Simulation summary

Sr4Pt2Au (R-3m, no. 166), (10-11) facet, slab thickness = 8.8 Å by r2SCAN+rVV10 -> work function Φ 2.72 eV
LaTi2Ga4, (100) film, about 14 Å thick (on the ordered crystal's own axes), with In for the outermost Ga by DFT-HSE06 -> electronic density of states near the Fermi level (within about 0.2 eV) 0.787 states/eV per atom
MnAu6Ag2 (C2/m, no. 12), (001) facet, slab thickness = 16.4 Å by r2SCAN+rVV10 -> work function Φ 4.29 eV
CuH6N2Br (C2/c, no. 15), Zn at the Cu position (Zn_Cu), substituted fraction x = 1/4 by HSE06+D3(BJ) -> calculated largest spacing between adjacent energy levels near the Fermi level 2.690 eV, calculated HOMO-LUMO energy gap ΔE_HL 0.000 eV
AsSb2P3 (Cm, no. 8) by r2SCAN+D3(BJ) (remark: doubtful: the gap is so narrow that the bands may be inverted) -> m_e* 0.23 m0
CaFeIrP2 (I-4m2), neutral P-on-Fe antisite, 25-atom cell, from the pure elements by DFT-HSE06 (remark: doubtful: it includes the strain energy of another functional's geometry) -> E_f 2.01 eV
Pd3Zn2Al2 (R-3m) by DFT-HSE06 -> calculated E_gap 0.00 eV
Y2MnS4 (Cmc2_1, no. 36), neutral missing Y atom (v_Y) (7-fold site), 28 atoms per supercell by GAM (remark: not the ground state) -> net spin magnetic moment per cell 17 μ_B, largest local magnetic moment (spin contribution) 4.410 μ_B
TaSnPtS6, neutral missing S atom (v_S) (next to 1 Pt and 2 Sn) in a sheet, 27-atom supercell, elemental reference states by DFT-r2SCAN (remark: doubtful: it includes the strain energy of another functional's geometry) -> E_f 0.37 eV
Au6Ag2In (C2/m, no. 12), (100) facet, slab thickness = 8.7 Å by DFT-HSE06 -> calculated E_gap 0.00 eV
Pd3ZnIn2 (P4/mmm, no. 123), (101) facet, slab thickness = 12.0 Å by r2SCAN+SOC -> electronic density of states near the Fermi level (within about 0.2 eV) 0.359 states/eV per atom
Ga-III, (110) facet, slab thickness = 6.0 Å by MVS (remark: doubtful) -> electronic density of states near the Fermi level (within about 0.2 eV) 0.431 states/eV per atom
MgSc3Pd12 (P4/mmm, no. 123), neutral missing Pd atom (v_Pd) (site 3 of 5), 32-atom supercell, elemental reference states by DFT-r2SCAN -> E_f 1.73 eV
CaCu2O3 (Pmmn, no. 59), Pd at the Cu position (Pd_Cu), substituted fraction x = 1/16 by BEEF-vdW -> electronic density of states near the Fermi level (within about 0.4 eV) 0.287 states/eV per atom
LuAgTe2 (P-3m1) by rev-vdW-DF2 -> volume 28.1 Å³ per atom
Ta4MoVC6 (C2/m), (110) surface, 8.8 Å film by DFT (LDA) (remark: doubtful: it includes the strain energy of another functional's geometry) -> γ_surf 2.88 J m⁻²